Simulation summary

amorphous indium gallium zinc oxide with an atomic ratio of In:Ga:Zn = 3:1:1, O atom (bonded to 3 In and 1 Ga; 2.72 Å from the defect) at interstitial H (charge -1; as H on metal; nearest metals In at 1.8 Å, In at 2.2 Å, Ga at 2.9 Å, In at 3.0 Å and Zn at 3.7 Å)
functional: HSE06 on r²SCAN geometries
remark: such values missed their lab check; a learned potential made the glass; usually not the lowest form at this charge; includes a lasting rearrangement of the glass
NQCC C_Q for ¹⁷O: 1.84 MHz

clean W(110) vs. a-Si3N4, σ(NH2) = 4.3 nm⁻², σ(NH) = 4.3 nm⁻², initial uptake of dimethylbis(methylcyclopentadienyl)hafnium after the inhibitor aniline (100 Pa; a full layer wherever it stays), gas-phase precursor at a pressure of 10 Pa
functional: transition-state theory on rev-vdW-DF2//r²SCAN+rVV10 (no better than guessing on published processes)
remark: this method missed its lab check on sticking probabilities; first steps on ideal surfaces, not a film's selectivity; one patch of a glass that a learned potential made; the slab has a lower form; this approach missed its lab check on selectivity; uptake on W(110) is rough
log10(R_W(110)/R_Si3N4) for uptake at 150 °C: 6.7
log10(R_W(110)/R_Si3N4) for uptake at 250 °C: 5.4
log10(R_W(110)/R_Si3N4) for uptake at 350 °C: 4.5

bare (100) face of TiN vs. amorphous SiO2 with 4.1 OH per nm², initial uptake of RuO4 after the inhibitor pyridine (100 Pa; a layer with a one-molecule gap in each cell wherever it stays), gas-phase precursor at a pressure of 10 Pa
functional: transition-state theory on r²SCAN+rVV10 (no better than guessing on published processes)
remark: this method missed its lab check on sticking probabilities; first steps on ideal surfaces, not a film's selectivity; one patch of a glass that a learned potential made; the limits are for a further step that takes 1 s or no time; the slab has a lower form; this approach missed its lab check on selectivity; uptake on TiN(100) may be too high
lower limit of log10 of the uptake rate on TiN(100) over that on SiO2 at 150 °C: 11.3
lower limit of log10 of the uptake rate on TiN(100) over that on SiO2 at 250 °C: 10.0
lower limit of log10 of the uptake rate on TiN(100) over that on SiO2 at 350 °C: 9.1
upper estimate of the log10 relative uptake rate, TiN (100) versus SiO2, at 150 °C: 23.4
upper estimate of the log10 relative uptake rate, TiN (100) versus SiO2, at 250 °C: 22.0
upper estimate of the log10 relative uptake rate, TiN (100) versus SiO2, at 350 °C: 21.1

isolated GaN(0001) slab of 7 cation planes built from the P6_3mc wurtzite phase, bare surfaces
functional: r²SCAN+rVV10
remark: not checked against measurements
eff. coordination no., cation layer 1 from the positive-polarization side: 3.0
eff. coordination no., cation layer 2 from the positive-polarization side: 4.0
eff. coordination no., cation layer 3 from the positive-polarization side: 4.0
eff. coordination no., cation layer 4 from the positive-polarization side: 4.0
eff. coordination no., cation layer 5 from the positive-polarization side: 4.0
eff. coordination no., cation layer 6 from the positive-polarization side: 4.0

TaSi2 [P6222], stoichiometric crystal
functional: PBEsol + transition-state theory with r²SCAN vibrations
remark: the same calculation in r2SCAN missed its lab check on diffusion in compounds; a lower path may exist
activation energy for net-transport (non-tracer) diffusion of whole formula units along the c axis at 300 °C: 5.57 eV
log10 of the mass-transport (not tracer) diffusion coefficient of whole formula units in cm²/s at 100 °C along the c axis: -75.3
log10 of the mass-transport (not tracer) diffusion coefficient of whole formula units in cm²/s at 300 °C along the c axis: -49.1
log10 of the mass-transport (not tracer) diffusion coefficient of whole formula units in cm²/s at 400 °C along the c axis: -41.8

Al7BN8 [Cm], zinc interstitial defect, ordered alloy
functional: hybrid DFT (HSE06)
remark: a lower state may be missing; the guest may have taken a host atom's site; the host's gap may be too narrow; this method missed its lab check
(+2/+1) defect level above the top of the valence band: 2.83 eV
(+2/+1) defect level below the bottom of the conduction band: 2.23 eV
(+1/0) defect level above the top of the valence band: 3.44 eV
(+1/0) defect level below the bottom of the conduction band: 1.61 eV

interstitial hydrogen near the interface between amorphous Al2O3 and the underlying amorphous InGa3Zn2O8, on the a-InGa3Zn2O8 side, 0.6 Å from interface 1, bonds: 1 O at charge +1, 1 Zn at charge -1
functional: HISS
remark: one site in one model; one charge is only metastable; the glass itself may hold the carrier; its depth differs with its charge; the same calculation in HSE06 missed its lab check
(+1/-1) charge transition level above the VBM of amorphous InGa3Zn2O8: 4.23 eV

HI(a) → H(a) + I(a) dissociation step on the W(110) facet
functional: optB88-vdW//rev-vdW-DF2
remark: not checked against measurements
surface reaction energy ΔE, each adsorbate in its own cell: -2.37 eV